WN (Pm-3m), Ar trapped at a vacancy of W, Ar next to 3 W and 7 N, host N displaced off the lattice sites by DFT-r2SCAN -> shortest Ar-W distance 2.41 Å, shortest Ar-N distance 2.63 Å, distance of Ar from the nearest ideal N site (a vacated one) 0.48 Å, distance of Ar from the nearest vacated W site 1.6 Å